First-principles data

| compound | functional | remark | result |
|---|---|---|---|
| gas-phase reaction PMe2(NH2) → PMe2 + NH2 | ωB97M-V//PBE0-D3(BJ) | not checked against measurements | bond strength as the dissociation enthalpy at T = 298 K 345.7 kJ/mol; ΔG (298 K, 1 bar) 298 kJ/mol; ΔG (500 K, 1 bar) 266 kJ/mol; ΔG (700 K, 1 bar) 234 kJ/mol |
| gas-phase reaction Sc(SH)3 → Sc(SH)2 + SH | r²SCAN-D4//PBE0-D3(BJ) | not checked against measurements | bond strength as the dissociation enthalpy at T = 298 K 387.5 kJ/mol |
| the gas-phase reaction CCl4 → CCl3 + Cl | ωB97M-V//PBE0-D3(BJ) | - | bond strength as the dissociation enthalpy at T = 298 K 286.8 kJ/mol; ΔG (298 K, 1 bar) 240 kJ/mol; ΔG (500 K, 1 bar) 208 kJ/mol; ΔG (700 K, 1 bar) 176 kJ/mol |
| gas-phase reaction GeMe3(vinyl) → GeMe3 + vinyl | PBE0-D3(BJ) | not checked against measurements | bond strength as the dissociation enthalpy at T = 298 K 358.1 kJ/mol; entropy of reaction at 298 K and 1 bar 176 J/(mol K) |